Computed values

1. Sn2GeSi5 [Pmm2]: HSE B$_{0}$ 77 GPa